Calculated properties

Q: What does HSE06 ΔSCF on r²SCAN+rVV10 geometries give for a surface Ga atom (bonded to 3 O, and to F of the adsorbate; 1.8 Å below the adsorbate-free surface's top heavy atom) beside reacted XeF2 (split into Xe (on Zn) and 2 × F (on Ga)) on clean amorphous InGaZnO₄ surface (surface coverage 0.86 nm⁻²) (remark: its lab check passed, but had no case like this; one small patch, and a learned potential made the glass; other products may be lower)?
A: The ΔBE(Ga 2p3/2) vs. the substrate peak is 0.53 eV.

Q: What does rev-vdW-DF2//r²SCAN+rVV10 give for the reaction O-H* + RuO4 → O-RuO3(OH)* on α-cristobalite SiO₂(101) surface with a single-silanol density of 4.9 nm⁻² (in-plane cell area 1.63 nm²) (remark: not checked against measurements)?
A: The energy change of reaction from isolated reactants to adsorbed products is 0.62 eV.